With GGA-PBEsol, we obtain for the MoRh(1 1 0) surface (P4/mmm) (7.7 Å film) a workfunction of 4.62 eV.
With GGA-PBEsol, we obtain for a film with its surfaces parallel to the (101) planes of Fe₂Co₂Pd (about 11 Å thick (on the ordered crystal's own axes), with Ir for the outermost Co) a workfunction of 4.85 eV.